First-principles data

Compound & Space group & Case & Functional & Remark & Result \\
\hline
CeScCdH7 & Cm & - & r2SCAN+rVV10 & the magnetic order is undecided & maximum atomic magnetic moment μ$_{max}$ 0.90 Bohr magnetons; magnetic polarization J 0.00 T; magnitude of the spin polarization at the Fermi level 4 % \\
CsFeO2 & P21 & - & r2SCAN, by a search for non-collinear orders & - & net magnetic moment (non-collinear calculation) 0.00 μB per formula unit \\
monoclinic InLiF$_4$ & P2/c & - & DFT (r2SCAN) & - & net magnetic moment μ 0.00 μB/atom \\
monoclinic MoAu$_2$Pd$_2$Te$_5$ & C2/m & - & r2SCAN+rVV10 & - & maximum atomic magnetic moment μ$_{max}$ 1.42 Bohr magnetons; magnetic polarization J 0.00 T; magnitude of the spin polarization at the Fermi level 0.00 %; energy by which FM order is favored over the best competing order -29 meV per magnetic atom \\
Cu2HfO5 & P1 & - & DFT (r2SCAN) & - & formation enthalpy -1.74 eV/atom \\
monoclinic Nb$_4$Gd$_3$O$_3$ & Cm & - & DFT (r2SCAN) & the magnetic order is undecided & net magnetic moment μ 0.62 μB/atom \\
HfV4O6 & P-31m & - & PBEsol+DMFT at 600 K, paramagnetic & - & largest unscreened (instantaneous) local moment along one axis within DMFT 2.93 Bohr magnetons; largest long-lived local moment along one axis in paramagnetic DMFT 2.83 Bohr magnetons; calculated energy gap of the paramagnetic state from dynamical mean-field theory 1.1 eV \\
triclinic Au$_2$Bi$_2$YEuCeCaO$_{12}$ & P1 & - & DFT (r2SCAN) & - & bulk modulus 103 GPa \\
hexagonal Fe$_4$WNb & P6$_3$mc & (10-11) facet & DFT-PBEsol & - & E$_{surf}$ 3.43 J/m2 \\
rhombohedral GaScSb$_2$ & R3m & - & r2SCAN+rVV10 & - & average volume per atom 26.9 Å³ per atom \\
monoclinic CrNbP$_3$ & P2$_1$/m & - & r2SCAN+rVV10 & - & maximum atomic magnetic moment μ$_{max}$ 2.50 Bohr magnetons; magnetic polarization J 0.00 T; magnitude of the spin polarization at the Fermi level 0.00 %; energy by which FM order is favored over the best competing order -145 meV per magnetic atom \\
cubic MoMgBa$_2$O$_6$ & Fm-3m & - & DFT (r2SCAN) & - & average volume per atom 13.3 Å³ per atom \\